Computed values

Formula & System & Method & Remark & Result \\
\hline
unsupported (100) nanosheet comprising 3 cationic layers of orthorhombic Pca21-HfO2 & polar axis [001], no adsorbates & r²SCAN+rVV10 & not checked against measurements; it may have no barrier to the lower form; only metastable & cation interlayer distance d_1,2, counted from the surface and averaged over the two sides of the slab 2.543 Å \\
slab model of the antipolar orthorhombic Pbca ZrO2 (211) surface (free-standing, 5 cation layers) & indices based on a 10.1 × 5.3 × 5.1 Å unit cell, bare surfaces & r²SCAN+rVV10 & not checked against measurements & cation interlayer distance d_1,2, counted from the surface and averaged over the two sides of the slab 2.968 Å; cation interlayer distance d_2,3, counted from the surface and averaged over the two sides of the slab 2.963 Å \\
unsupported (110) nanosheet comprising 8 cationic layers of orthorhombic Pca21-Hf0.5Zr0.5O2 & polar c axis, layer-by-layer Hf/Zr ordering, 3 adsorbed NH3 per face per 37 Å² surface unit cell & r²SCAN+rVV10 & not checked against measurements & cation interlayer distance d_1,2, counted from the surface and averaged over the two sides of the slab 1.488 Å; cation interlayer distance d_2,3, counted from the surface and averaged over the two sides of the slab 2.099 Å; cation interlayer distance d_3,4, counted from the surface and averaged over the two sides of the slab 1.555 Å; cation interlayer distance d_4,5, counted from the surface and averaged over the two sides of the slab 2.074 Å \\